Simulation summary

trigonal Se (space group P3221) (at 2 GPa) was studied in PBE+D3(BJ) (remark: doubtful: the gap is so narrow that the bands may be inverted), where its conduction-band effective mass equals 0.06 m_0.
Within PET-OMAD-S (machine-learned potential), zinc-blende BP (space group F-43m) is found to have a K0 of 159 GPa. In experiments on it, the bulk modulus is 173 GPa.